We ran DFT-PBEsol on W2Al (I4/mmm, #139) and found that its volume is 15.4 Å³/atom.
When CaMg2Cd3 (P4/mmm) is calculated with DFT-HSE06, the density of states within about 0.2 eV of the Fermi level is 0.305 states/eV per atom.